Computed values

crystal	system	theory	remark	result
Hf_Co in CoSi(100) (Co/Si-terminated, site depth 0.1 Å)	-	rev-vdW-DF2	this method missed its lab check on pure metals	segregation energy (from the like site 4.3 Å deep, negative if this site is favored) -1.89 eV
appearance of H⁺ from gaseous CH<sub>3</sub>CHF under electron impact (co-products: C<sub>2</sub>H<sub>3</sub>F + 2 e⁻)	parent molecule: 1-fluoroethyl radical	PBE0-D3(BJ)//ωB97X-D3(BJ)	not checked against measurements	thermochemical threshold energy at 0 K 15.29 eV
B<sub>2</sub>H<sub>6</sub>/NiAl(110) adsorption system with a bare substrate	molecular adsorption, coverage 1.08 nm⁻²	r²SCAN+rVV10	partly dissociated, with a bond stretched by over 18%; at best metastable, as a reacted form is lower in r2SCAN+rVV10	shortest bond from adsorbate B to surface Ni 2.08 Å; shortest bond from adsorbate H to surface Ni 1.51 Å; largest change in B-H bond length on adsorption 0.236 Å
pristine molybdenum (110) substrate	Si atom (bonded to 2 H and 2 Cl, and to 3 Mo of the surface) of intact adsorbed SiH2Cl2, surface coverage 0.89 nm⁻²	r²SCAN ΔSCF on r²SCAN+rVV10 geometries	not checked against measurements; at best metastable, as a reacted form is lower	core-level Si 2p3/2 binding-energy shift (relative to Si bonded to 2 H and 2 Cl in gaseous SiH2Cl2, after adding the adsorbate-free surface's work function) -3.18 eV; initial-state part of the Si 2p3/2 shift (relative to Si bonded to 2 H and 2 Cl in gaseous SiH2Cl2, after adding the adsorbate-free surface's work function) 0.17 eV; final-state (screening) part of the Si 2p3/2 shift (relative to Si bonded to 2 H and 2 Cl in gaseous SiH2Cl2, after adding the adsorbate-free surface's work function) -3.35 eV
H-covered Ru(0001) (θ = 1 ML, fcc sites)	Br atom (bonded to 3 Ru of the surface) of reacted Br2 (split into 2 × Br (on Ru)), surface coverage 0.99 nm⁻²	PBEsol ΔSCF on r²SCAN+rVV10 geometries	other products may be lower	core-level Br 3d5/2 binding energy (from the Fermi level, calibrated to one measured line) 69.15 eV
the reaction cyclo[C(CH2CH3)CH2CH2CH2CH]* → cyclo[C(CH2CH3)CH2CH2CHCH]* + H* on Rh(111)	-	r²SCAN+rVV10//rev-vdW-DF2	the same calculation in rev-vdW-DF2 missed its lab check; the slab's lower magnetic state isn't used	activation barrier from the adsorbed reactant 0.30 eV; energy of the transition state relative to the gas-phase reactant -1.52 eV
monolayer NbOBr<sub>2</sub> (NbOI<sub>2</sub> type)	after relaxation of an initially polar structure	HSE06 on r²SCAN+rVV10 geometries	not checked against measurements	valence band maximum relative to the vacuum above (at X) -6.425 eV; conduction band minimum relative to the vacuum above (at Y) -4.603 eV
gas-phase ion-pair formation e⁻ + Nb(OMe)3 → Nb(OMe)2⁺ + OCH3⁻ + e⁻	-	ωB97M-V//ωB97X-D3(BJ)	not checked against measurements	thermochemical threshold energy at 0 K 9.28 eV